Calculated properties

[r²SCAN+rVV10] bare Pd(111), surface Pd atom (bonded to 9 Pd, and to C and Ru of the adsorbate; 0.1 Å above the adsorbate-free surface's top heavy atom) beside intact adsorbed Ru(EtCp)2, coverage 0.95 per nm² (remark: partly dissociated, with a bond stretched by over 18%): shortest Pd–Pd bond = 2.74 Å, maximum Pd–Pd bond length = 2.84 Å, bond length between surface Pd and adsorbate C = 2.42 Å, bond length between surface Pd and adsorbate Ru = 2.97 Å